DFT results

## Sc3PdGa2 (P4/mmm)
optB88-vdW results
remark: doubtful: it includes the strain energy of another functional's geometry
formation energy per atom: -0.7 eV atom⁻¹

## Co3CuN (Pm-3m)
DFT (PBEsol) results
formation energy per atom: 0.0 eV atom⁻¹

## TlAu2Sb (R-3m)
DFT (r2SCAN) results
formation energy per atom: 0.0 eV atom⁻¹

## BaHBr2 (P2/m)
DFT (LDA) results
remark: doubtful: it includes the strain energy of another functional's geometry
formation energy per atom: -1.9 eV atom⁻¹

## CuAuIn2S4 (I-4)
PET-MAD-S 1.6 (machine-learned potential) results
formation energy per atom: -0.5 eV atom⁻¹

## K2V2Br5Cl (Amm2)
hybrid DFT (HSE06) results
remark: not the ground state
formation energy per atom: -1.8 eV atom⁻¹

## Sc2RuAg2 (I4/mmm)
PET-OMat-S (machine-learned potential) results
formation energy per atom: -0.4 eV atom⁻¹

## aluminum orthovanadate (AlVO4) (C2/m)
DFT (LDA) results
remark: doubtful: it includes the strain energy of another functional's geometry
formation energy per atom: -3.0 eV atom⁻¹